Formula	System	Method	Remark	Result
interstitial H in a-InGaZnO4 at a reduced density of 5.53 g/cm³	168-atom cell, configuration 7	DD-PBE0 + transition-state theory with r2SCAN prefactors	a learned potential made the glass; the activation energy is too high, to judge by measurements	base-10 logarithm of the defect diffusivity in cm²/s at 100 °C in the +1 charge state -16.9; base-10 logarithm of the defect diffusivity in cm²/s at 200 °C in the +1 charge state -13.5; base-10 logarithm of the defect diffusivity in cm²/s at 300 °C in the +1 charge state -11.3; base-10 logarithm of the defect diffusivity in cm²/s at 400 °C in the +1 charge state -9.8
oxygen vacancy in amorphous In–Ga–Zn–O (In:Ga:Zn = 3:1:2)	168-atom cell, configuration 6	HSE06 (relaxed in HSE06) + transition-state theory with r2SCAN prefactors	a learned potential made the glass; not checked against measurements; corrected for the glass's own relaxation; a lower path may be missing	base-10 logarithm of the defect diffusivity in cm²/s at 100 °C in the +2 charge state -21.2
H interstitial in amorphous In-Zn-O (In:Zn = 2:1)	mean value over samples	HSE06 + transition-state theory with r2SCAN prefactors	a learned potential made the glass; the activation energy is too high, to judge by measurements	base-10 logarithm of the defect diffusivity in cm²/s at 100 °C in the +1 charge state -18.1; base-10 logarithm of the defect diffusivity in cm²/s at 200 °C in the +1 charge state -14.6; base-10 logarithm of the defect diffusivity in cm²/s at 300 °C in the +1 charge state -12.3